Computed values

r2SCAN gives monoclinic Ag4O9Y4 (space group Pm) a largest atomic moment of 0.73 μB, a magnetisation of 0.00 T and a lead of parallel spins over the best other order of -11 meV per magnetic atom. r2SCAN predicts that Li6PdSn (space group Fm-3m) has a largest atomic moment of 0.06 μB, a magnetisation of 0.06 T and a size of the spin polarisation at Fermi level of 15 %. r2SCAN predicts that Sc3NbFe2Si4 (space group Cm) has a largest atomic moment of 1.88 μB, a magnetisation of 0.00 T, a size of the spin polarisation at Fermi level of 0.0 % and a lead of parallel spins over the best other order of -71 meV per magnetic atom. r2SCAN gives LiCa3RuO6 (space group R-3c) a largest atomic moment of 1.54 μB, a magnetisation of 0.00 T and a lead of parallel spins over the best other order of -38 meV per magnetic atom.